PBEsol predicts that ordered W0.5Mo0.5Rh in Pmmm, no. 47 has a bulk modulus B of 310 GPa.